r²SCAN gives Pb₃HgSe₂Te₂ (Cmmm) ((010) in-plane biaxial strain of +2.4%) a maximum first-shell bond length around tellurium of 3.289 angstrom and a perpendicular strain ε_⊥ along the (010) normal of -1.251 %. r2SCAN+D3(BJ) gives ZrTe₅ (Cmcm) a maximum first-shell bond length around tellurium of 3.616 angstrom. GGA-PBEsol predicts that BiSbSeTe₂ (C2) (3 GPa) (remark: doubtful: the k-mesh, or the interpolation on it, may be too coarse) has a maximum first-shell bond length around tellurium of 3.043 angstrom and a relative volume change of -9.939 %. r2SCAN+D3(BJ) predicts that Ga4TeSe3 (Cm) (+2.4% uniaxial strain along [010]) has a maximum first-shell bond length around tellurium of 2.643 angstrom and a mean strain normal to the load axis of -0.622 %. r2SCAN+rVV10 gives SnTe (Pnma) (ε_[010] = -0.5%, uniaxial) a maximum first-shell bond length around tellurium of 2.983 angstrom and a mean strain normal to the load axis of 0.221 %. rVV10 predicts that Ni₂VTe₆ (C2/m) (3 GPa) has a maximum first-shell bond length around tellurium of 2.727 angstrom and a relative volume change of -6.665 %. r²SCAN predicts that Hg₃CdTe₄ (Pmn2₁) ((001) in-plane biaxial strain of -1.5%) has a maximum first-shell bond length around tellurium of 2.839 angstrom and a perpendicular strain ε_⊥ along the (001) normal of 1.124 %. r²SCAN predicts that Ag₂Te₃ (Fdd2) has a maximum first-shell bond length around tellurium of 3.241 angstrom. rev-vdW-DF2 predicts that Pd2TeSe3 (Pc) (+0.75% biaxial strain in the (010) plane) has a maximum first-shell bond length around tellurium of 2.702 angstrom and a perpendicular strain ε_⊥ along the (010) normal of -0.857 %. r²SCAN predicts that Ag5Te2Se (C2/c) (+2.4% biaxial strain in the (001) plane) has a maximum first-shell bond length around tellurium of 3.026 angstrom and a perpendicular strain ε_⊥ along the (001) normal of -1.247 %. r²SCAN predicts that Bi₂TeO₆ (Cmce) (9 GPa) has a maximum first-shell bond length around tellurium of 1.922 angstrom and a relative volume change of -6.405 %. r²SCAN gives BiYLa₂Te₂ (Imm2) (ε_[001] = -1.2%, uniaxial) a maximum first-shell bond length around tellurium of 3.274 angstrom and a mean strain normal to the load axis of 0.430 %. HSE gives Zn₂HgCdTe₄ (Pm) ((001) in-plane biaxial strain of -2.4%) a maximum first-shell bond length around tellurium of 2.794 angstrom and a perpendicular strain ε_⊥ along the (001) normal of 2.192 %. r2SCAN+D3(BJ) predicts that Ta2Te3 (C2/m) (-1% uniaxial strain along [010]) has a maximum first-shell bond length around tellurium of 2.885 angstrom and a mean strain normal to the load axis of 0.240 %.